DFT results

Compound & Case & Functional & Remark & Saddle-point distance R(B···O) of the bond formed in the reaction [Å] & Saddle-point distance R(O···H) of the bond broken in the reaction [Å] & Saddle-point distance R(B···Cl) of the bond broken in the reaction [Å] \\
\hline
low-cristobalite SiO$_{2}$(101) carrying 4.9 single (Q³) SiOH groups per 100 Å² & reaction O-H* + BCl3 + NH3 → O-BCl2* + NH3·HCl (first ligand exchange), computational cell spanning 1.63 nm^2 & r²SCAN+rVV10 & the saddle covers only a later part of the step & 1.35 & 2.71 & 2.91 \\